When the Hf-vacancy pair (Hf_La–V_O) in hexagonal lanthanum sesquioxide in P-3m1 (charge 0, spin 1/2, on the O site with 4 La at a mean 2.39 Å, about Cs symmetry, nucleus: La with 7 O at 2.36 to 2.69 Å, 3.9 Å from the atom with the most spin, mean of 2 alike) is calculated with HSE06 (remark: hardly checked against measurements for such a metal; this charge is never the stable one; the orbital term is left out, and may be large; the isotropic part lacks core polarization), the A_iso(¹³⁹La) is 7.70 MHz and the lanthanum-139 axial hyperfine parameter b (with A∥ = a + 2b) is 0.40 MHz.